- gaseous NiCpF, name: (cyclopentadienyl)fluoronickel: r2SCAN-D4//ωB97X-D3(BJ) (remark: not checked against measurements; the double hybrid and the other functionals disagree) electron affinity (adiabatic) 1.08 eV
- aqueous [Ru(C4H3O4)(OH)(H2O)4]⁺, octahedral, doublet, ligand bound by 1 carboxyl O, protonated at carboxyl O; ligand, in any protonation state: maleate: ωB97M-V/SMD//B3LYP-D4 with no outer waters IAO charge on Ru 1.34 e, intrinsic atomic orbital charge on the maleate ligand -0.53 e, IAO group charge averaged over the water ligands 0.16 e, intrinsic atomic orbital (IAO) charge of the hydroxo ligand -0.47 e, maximum hydrogen IAO charge 0.448 e, Ru spin population 0.85
- Σ15 (5-12)[11-2] symmetric tilt grain boundary in fcc Rh: PBEsol (remark: not checked against measurements) work of separation, W$_{sep}$ 4.31 J/m^2
- gas-phase dissociation Ti(vinyl)Cl3 → Ti(vinyl)Cl2 + Cl: B2GP-PLYP-D3(BJ)//ωB97X-D3(BJ) (remark: not checked against measurements) dissociation energy at 0 K 4.17 eV
- half-monolayer (2×1) phase of O in triply coordinated sites on Mo(110), surface Mo atom (bonded to O and 10 Mo, and to S of the adsorbate; 1.1 Å below the adsorbate-free surface's top heavy atom) beside reacted H2S (split into SH (on Mo) and H (on Mo)), surface concentration Γ = 0.89 nm⁻²: r2SCAN+rVV10 (remark: other products may be lower) bond distance R(Mo–O) 2.09 Å, d$_{min}$(Mo–Mo) 2.67 Å, length of the longest molybdenum–molybdenum bond 3.22 Å, distance from surface Mo to the bonded S atom of the adsorbate 2.48 Å
- the reaction Cu(C2H5)* → Cu(C2H4)* + H* on Al-terminated θ-CuAl2(001): harmonic transition-state theory on optB88-vdW//rev-vdW-DF2 (remark: the same calculation in rev-vdW-DF2 missed its lab check on barriers; the barrier may be too low, as DFT didn't follow the whole path) log10 of the forward rate coefficient in s⁻¹ at 200 °C 3.9, log10 of the forward rate coefficient in s⁻¹ at 300 °C 5.4, log10 of the forward rate coefficient in s⁻¹ at 400 °C 6.5, log10 of the site-normalized backward rate constant in s⁻¹ at unit coverages, 300 °C 6.6
- non-crystalline In–Ga–Zn oxide with [In]:[Ga]:[Zn] = 2:2:1, metal with a share of the trapped electrons at interstitial H (charge -1; with two electrons trapped on metals): HSE06 ΔSCF on r2SCAN geometries (remark: not checked against measurements; a learned potential made the glass; without the cell's charged background, about 0.2 eV higher per unit of positive charge; some sites may ionize in a larger cell; some sites aren't minima in HSE06; some sites include a lasting rearrangement of the glass; most sites are probably less stable than at charge +1) average In 3d binding energy shift of the 10 In atoms coordinated by 3 O, with respect to the In average in the defect-free film -0.31 eV, average In 3d binding energy shift of the 18 In atoms coordinated by 4 O, with respect to the In average in the defect-free film -0.45 eV, average In 3d binding energy shift of the 11 In atoms coordinated by 5 O, with respect to the In average in the defect-free film -0.55 eV, site-averaged Zn 2p CLS (6 Zn sites, site BE minus mean Zn BE in the defect-free film) -0.27 eV, Zn 2p CLS (min. of 6 Zn sites, site BE minus average Zn BE in the defect-free film) -0.32 eV, maximum ΔE$_B$(Zn 2p) over 6 Zn-occupied sites, referenced to the mean for Zn in the defect-free film -0.14 eV
- organosilicate glass (SiCOH) with two methyl groups to three Si (modelled as Si27C18O45H54), one H2 molecule, at one cell's bottleneck, centred 1.9 Å from the nearest atom of the undisturbed glass, closest contact H to H 2.34 Å: r2SCAN+rVV10 (remark: not checked against measurements; the glass is a bond-switching model) permeation barrier (highest point on the lowest-barrier path through the glass, relative to the free gas) 0.03 eV, energy barrier for diffusion along the easiest path through the glass (highest point minus lowest-energy site) 0.14 eV, ΔE$_{ZPE}$ for the barrier to permeation 0.07 eV